First-principles data

When tetragonal SrMg₂Bi₂ [No. 139] is calculated with DFT (r2SCAN), the volume per atom is 31.1 A^3/atom. When Cu2Ga2Al [P-3m1] is calculated with DFT (r2SCAN), the volume per atom is 14.8 A^3/atom.